Computed values

A surface O atom (bonded to 2 Hf, and to Hf of the adsorbate; 1.4 Å below the adsorbate-free surface's top heavy atom) beside the adsorbed product of the step O-Hf(NEtMe)3* + H2O → O-Hf(NEtMe)2(OH)* + HNEtMe (earlier: Hf(NEtMe)4 binds at O-H and loses NEtMe as HNEtMe) on a-HfO₂ (6.7 OH/nm²) (coverage = 0.84/nm2) was studied in r2SCAN+rVV10 (remark: one small patch, and a learned potential made the glass; the product may have lower forms), where its shortest O-Hf bond distance equals 2.05 Å, its longest O–Hf bond length equals 2.09 Å and its d(O–Hf_ads) equals 2.12 Å.